Calculated properties

When Ta3Ti2V2C7 (R-3m) is calculated with OFR2, the density of states within about 0.4 eV of the Fermi level is 0.361 states/eV per atom.
We ran LDA+SOC on TaS2 (R-3m) and found that its density of states within about 0.4 eV of the Fermi level is 0.482 states/eV per atom.